Computed values

Q: What does MEAM (force field) give for TiPd7 (I4/mmm)?
A: The mean atomic volume is 14.8 Å^3/atom.

Q: What does r²SCAN give for Ag substituting for Y in rock-salt YN (Fm-3m) (1 in 16) (remark: doubtful)?
A: The calculated width of the largest electronic gap close to E_F is 0.781 eV.
Measurements on undoped YN (Fm-3m) find a band gap of 1.5 eV.

Q: What does AM05 give for a neutral Ru-on-Ge antisite (8-fold site) in Ru3PtNi3Ge4 (P3m1) (33-atom supercell, elemental reference states) (remark: doubtful: it includes the strain energy of another functional's geometry)?
A: The defect formation enthalpy ΔH_f is 2.01 eV.

Task: estimate the MS-B86bl result for a (0001) film of CoCu4 (roughly 10 Å in thickness, a {111} face of the cubic parent, outermost copper substituted with iron).
Answer: magnetization M 1.51 μB per atom